Simulation summary

Q: What does DFT-LDA give for the (0 0 1) surface plane of BiNaSe2 [Fd-3m] (12.1 Å thin film) (remark: doubtful: it includes the strain energy of another functional's geometry)?
A: The specific surface energy is 0.4 J/m².

Q: What does GGA-PBE give for the (1 1 1) surface plane of Pt3Pd [Pm-3m] (6.9 Å thin film)?
A: The specific surface energy is 1.5 J/m².

Q: What does MACE-MPA-0 (machine-learned potential) give for the (10-10) surface plane of K2Sb2HfS6 [P-3] (17.6 Å thin film)?
A: The specific surface energy is 0.3 J/m².

Q: What does r2SCAN+D3(BJ) give for the (1 0 0) surface plane of In2S2Se [C2] (9.9 Å thin film) (remark: doubtful: it includes the strain energy of another functional's geometry)?
A: The specific surface energy is 0.5 J/m².

Q: What does GGA-PBE give for the (11-20) surface plane of Ni2In-type NiMnGe (8.2 Å thin film)?
A: The specific surface energy is 1.4 J/m².

Task: estimate the GGA-PBE result for the (100) surface of HfO2 [P42/nmc] (7.2 Å film).
Answer: specific surface energy 1.0 J/m²

Q: What does PET-OMat-S (machine-learned potential) give for the (0001) surface plane of hcp Au (4.8 Å thin film)?
A: The specific surface energy is 0.6 J/m².
When Au (Fm-3m) is measured, the mean surface energy is 1.39 J/m² (at the melting point).

Q: What does rigid-ion Morse (force field) give for the (1 0 0) surface plane of TiZrO4 [Pmma] (7.8 Å thin film)?
A: The specific surface energy is 1.7 J/m².

Task: estimate the DFT-LDA result for the (110) surface of MnAu2Al [Fm-3m] (9.0 Å film) (remark: doubtful: it includes the strain energy of another functional's geometry).
Answer: specific surface energy 1.6 J/m²

Task: estimate the PET-OMAD-S (machine-learned potential) result for the (1 0 0) surface plane of rutile SnO2 [P4_2/mnm] (7.2 Å thin film).
Answer: specific surface energy 1.3 J/m²

Task: estimate the rigid-ion Morse (force field) result for the (11-20) surface plane of h-MgO (7.0 Å thin film).
Answer: specific surface energy 1.2 J/m²
Measurements on MgO (Fm-3m) find a mean surface energy of 1 J/m² (298 K).

Task: estimate the MACE-MPA-0 (machine-learned potential) result for the (11-20) surface of NiAl2 [P-3m1] (11.1 Å film).
Answer: specific surface energy 1.3 J/m²